Computed values

formula & case & functional & remark & result \\
\hline
amorphous InGaO_x (In/Ga = 3/1) & In atom (neighbours O at 2.05, 2.08, 2.11, 2.12 and 2.24 Å; nearest metal Ga at 3.15 Å), non-defective cell, melt-quench realization 7 & DFT (r2SCAN) & not checked against measurements; a learned potential made the glass & In 1s BE shift (initial state only) vs. mean In BE of the defect-free film -0.20 eV \\
amorphous InGaO_x (In/Ga = 2/1) & In atom (bonded to 6 O; 2.65 Å from the defect) at an O vacancy holding two H (charge +2; as one H on metal and a hydroxyl; the missing O was bonded to 1 In and 2 Ga; nearest metals Ga at 2.0 Å, Ga at 2.1 Å, In at 2.4 Å, In at 3.0 Å and Ga at 3.7 Å) & DFT (r2SCAN) & not checked against measurements; a learned potential made the glass; without the cell's charged background, about 0.2 eV higher per unit of positive charge; with the core hole its sign may differ & In 1s BE shift (initial state only) vs. mean In BE of the defect-free film 0.73 eV; initial-state contribution to the In 1s binding energy shift, referenced to the same atom with no defect present 0.48 eV \\
amorphous In-Zn oxide (In:Zn = 5:1) & In atom (with a share of the trapped electrons; neighbours O at 2.11, 2.17, 2.17 and 2.62 Å; nearest metal In at 2.78 Å; 3.29 Å from the defect) at interstitial H (charge -1; as a hydroxyl; nearest metals In at 2.7 Å, In at 2.7 Å, In at 2.9 Å, In at 3.3 Å and In at 3.3 Å) & DFT (r2SCAN) & not checked against measurements; a learned potential made the glass; metals trap two of the electrons, and in HSE06 such forms are almost never as stable as charge +1; includes a lasting rearrangement of the glass; without the cell's charged background, about 0.2 eV higher per unit of positive charge; with the core hole its sign may differ & In 1s BE shift (initial state only) vs. mean In BE of the defect-free film 0.18 eV; initial-state contribution to the In 1s binding energy shift, referenced to the same atom with no defect present 0.50 eV \\